Computed values

hydrogenated amorphous silicon nitride (SiN:H) with 20% H (modelled as Si44N62H26), reaction Si-N + CH3OH → Si-OCH3 + H-N of one molecule with one Si-N bond, at one 1.79 Å bond picked for a low transition state, with the attacked Si bonded to 1 H and 3 N, and the leaving N to 1 H and 2 Si at angles of 119° and 126° to the bond, before the molecule comes by r2SCAN+rVV10 (remark: the glass is a bond-switching model) → atoms-in-molecules (AIM) charge on the Si undergoing attack 3.00 e, Bader charge on the leaving N atom -1.95 e
organosilicate glass (SiCOH) with two methyl groups to three Si (modelled as Si27C18O45H54), reaction Si-O + HCl → Si-Cl + H-O of one molecule with one Si-O bond, at one 1.62 Å bond picked as typical, with the attacked Si bonded to 3 O and 1 C, and the leaving O to 2 Si at an angle of 150° to the bond, in the product by r2SCAN+rVV10 (remark: the glass is a bond-switching model) → atoms-in-molecules (AIM) charge on the Si undergoing attack 3.07 e, Bader charge on the leaving O atom -1.48 e, Bader charge on the Cl atom of the molecule -0.76 e, partial charge (Bader) on the transferred H 0.66 e
glassy SiO_x at x = 1.75 (Si40O70 structural model), reaction Si-O + HF → Si-F + H-O of one molecule with one Si-O bond, at one 1.62 Å bond picked as typical, with the attacked Si bonded to 4 O, and the leaving O to 2 Si at an angle of 125° to the bond, with the molecule beside it, before it reacts by r2SCAN+rVV10 (remark: the glass is a bond-switching model) → atoms-in-molecules (AIM) charge on the Si undergoing attack 3.26 e, Bader charge on the leaving O atom -1.63 e, Bader charge on the F atom of the molecule -0.79 e, partial charge (Bader) on the transferred H 0.75 e
organosilicate glass (SiCOH) with 25% of its bridges as Si-CH2-Si (Si32C16O48H32 model), reaction Si-O + H2 → Si-H + H-O of one molecule with one Si-O bond, at one 1.62 Å bond picked for a low product, with the attacked Si bonded to 4 O, and the leaving O to 2 Si at an angle of 162° to the bond, before the molecule comes by r2SCAN+rVV10 (remark: the glass is a bond-switching model) → atoms-in-molecules (AIM) charge on the Si undergoing attack 3.28 e, Bader charge on the leaving O atom -1.64 e
Si40O40N18C10H14 model of amorphous SiOCN with 11 at.% hydrogen, reaction Si-O + NH3 → Si-NH2 + H-O of one molecule with one Si-O bond, at one 1.62 Å bond picked as typical, with the attacked Si bonded to 3 O and 1 N, and the leaving O to 2 Si at an angle of 120° to the bond, with the molecule beside it, before it reacts by r2SCAN+rVV10 (remark: the glass is a bond-switching model) → atoms-in-molecules (AIM) charge on the Si undergoing attack 3.21 e, Bader charge on the leaving O atom -1.64 e, Bader charge on the N atom of the molecule -1.20 e, partial charge (Bader) on the transferred H 0.43 e
hydrogenated amorphous silicon carbonitride (SiCN:H) with 21% H (modelled as Si46N32C26H28), reaction Si-C + HF → Si-F + H-C of one molecule with one Si-C bond, at one 1.91 Å bond picked as typical, with the attacked Si bonded to 2 N and 2 C, and the leaving C to 4 Si at angles of 98°, 118° and 137° to the bond, at the transition state by r2SCAN+rVV10 (remark: the glass is a bond-switching model) → atoms-in-molecules (AIM) charge on the Si undergoing attack 2.84 e, Bader charge on the leaving C atom -2.54 e, Bader charge on the F atom of the molecule -0.80 e, partial charge (Bader) on the transferred H 0.44 e
hydrogenated amorphous silicon, with 10% H (modelled as H12Si108), reaction Si-Si + H2O → Si-OH + H-Si of one molecule with one Si-Si bond, at one 2.34 Å bond picked as typical, with the attacked Si bonded to 4 Si, and the leaving Si to 4 Si at angles of 106°, 106° and 109° to the bond, with the molecule beside it, before it reacts by r2SCAN+rVV10 (remark: a learned potential made the glass) → atoms-in-molecules (AIM) charge on the Si undergoing attack 0.02 e, Bader charge on the leaving Si atom 0.00 e, Bader charge on the O atom of the molecule -1.32 e, partial charge (Bader) on the transferred H 0.57 e
a-SiC:H with 42 at.% H (modeled as Si40C44H60), reaction Si-Si + H2 → Si-H + H-Si of one molecule with one Si-Si bond, at one 2.4 Å bond picked for a low transition state, with the attacked Si bonded to 3 C and 1 Si, and the leaving Si to 3 C and 1 Si at angles of 96°, 101° and 118° to the bond, with the molecule beside it, before it reacts by r2SCAN+rVV10 (remark: the glass is a bond-switching model) → atoms-in-molecules (AIM) charge on the Si undergoing attack 2.07 e, Bader charge on the leaving Si atom 2.01 e, Bader charge on the attacking H atom of the molecule 0.00 e, partial charge (Bader) on the transferred H 0.00 e
hydrogenated amorphous silicon carbonitride (a-SiCN:H, 39 at.% H, Si36N22C28H54 cell), reaction Si-CH3 + H2O → Si-OH + CH4 of one molecule with one Si-CH3 bond, at one 1.85 Å bond picked for a low product, with the attacked Si bonded to 2 N and 2 C, and the leaving C to 3 H and 1 Si at angles of 108°, 110° and 114° to the bond, in the product by r2SCAN+rVV10 (remark: the glass is a bond-switching model) → atoms-in-molecules (AIM) charge on the Si undergoing attack 3.07 e, Bader charge on the O atom of the molecule -1.49 e
vitreous Si4O5N2, reaction Si-O + HF → Si-F + H-O of one molecule with one Si-O bond, at one 1.59 Å bond picked as typical, with the attacked Si bonded to 4 O, and the leaving O to 2 Si at an angle of 128° to the bond, before the molecule comes by r2SCAN+rVV10 (remark: a learned potential made the glass) → atoms-in-molecules (AIM) charge on the Si undergoing attack 3.27 e, Bader charge on the leaving O atom -1.64 e
OSG network (SiCOH) of composition Si30C10O55H30 with a third as many CH3 groups as silicon atoms, reaction Si-CH3 + HF → Si-F + CH4 of one molecule with one Si-CH3 bond, at one 1.84 Å bond picked for a low transition state, with the attacked Si bonded to 3 O and 1 C, and the leaving C to 3 H and 1 Si at angles of 110°, 111° and 112° to the bond, before the molecule comes by r2SCAN+rVV10 (remark: the glass is a bond-switching model) → atoms-in-molecules (AIM) charge on the Si undergoing attack 3.15 e, Bader charge on the leaving C atom -0.75 e
standard-density a-SiO2 network prepared by the bond-switch technique, reaction Si-O + H2O → Si-OH + H-O of one molecule with one Si-O bond, at one 1.62 Å bond picked as typical, with the attacked Si bonded to 4 O, and the leaving O to 2 Si at an angle of 157° to the bond, at the transition state by r2SCAN+rVV10 (remark: the glass is a bond-switching model) → atoms-in-molecules (AIM) charge on the Si undergoing attack 3.27 e, Bader charge on the leaving O atom -1.55 e, Bader charge on the O atom of the molecule -1.42 e, partial charge (Bader) on the transferred H 0.68 e